DFT results

LDA gives ScGa2AlN4 in P3m1, no. 156 a hole mass (harmonic mean over directions) of 0.618 m_e.